Calculated properties

At the r²SCAN+rVV10 level, ordered RhIn$_{0.5}$Ga$_{0.5}$(110) [P4/mmm] shows a WF of 4.69 eV.

At the DFT (r2SCAN) level, the (111) surface of Nb2Co3Rh3 [Im-3m] shows a WF of 4.81 eV.

According to DFT (r2SCAN), MnPV(013) [Pnma] has a WF of 4.13 eV.

At the DFT (r2SCAN) level, ordered K$_{0.25}$Na$_{0.75}$(10$\bar{1}$0) [P6$_3$/mmc] shows a WF of 2.34 eV.

At the r²SCAN+rVV10 level, Pt$_2$Ra$_4$Se(0001) [R$\bar{3}$m] shows a WF of 2.78 eV.

At the DFT (PBEsol) level, Re$_2$TiW(211) [Fm$\bar{3}$m] shows a WF of 4.26 eV.

At the DFT (r2SCAN) level, GeNi$_2$Zn(331) [Fm$\bar{3}$m] (spin polarisation off) shows a WF of 4.56 eV.

According to DFT (r2SCAN), InPt(10$\bar{1}$3) [P6/mmm] has a WF of 4.51 eV.